Compound, System, Functional, Remark, Result
V_O + 2 H near the a-HfO2/a-InGaZn4O7 interface, "0.6 Å deep in a-InGaZn4O7, measured from interface 1", HSE06 hybrid DFT, one site in one model; a metastable level; the glass itself may hold the carrier; this method missed its lab check, Fermi level above the amorphous InGaZn4O7 VBM at which charge states +1 and 0 have equal formation energy 1.80 eV
gas-phase dissociation Ta(SiMe3)Cl4 → Ta(SiMe3)Cl3 + Cl, -, B2GP-PLYP-D3(BJ)//ωB97X-D3(BJ), not checked against measurements, D_0 4.01 eV
reaction of adsorbed IrCl(CO)3 with adsorbed Zn(C2H5) to form adsorbed Zn(C2H5)Cl and Ir(CO)3 on Ir(111), -, rev-vdW-DF2, "this method missed its lab check; no saddle, and the path may rise further", "activation energy along the proposed path, from separately adsorbed reactants 0.07 eV"
gaseous ZrClBr2, name: dibromochlorozirconium, B2GP-PLYP-D3(BJ)//ωB97X-D3(BJ), -, IE_v 7.85 eV